First-principles data

- rhombohedral InSiS (R3m, rhombohedral): r2SCAN+rVV10 magnetic moment 0.00 μB per atom
- orthorhombic Sr$_3$SnOSe$_4$ (Pnma, orthorhombic): r2SCAN meta-GGA magnetic moment 0.00 μB per atom
- NiHfTe4 (P2/c): r2SCAN+rVV10 magnetic moment 0.00 μB per atom
- Sr2Zn2TiN4 (P21): r2SCAN meta-GGA magnetic moment 0.00 μB per atom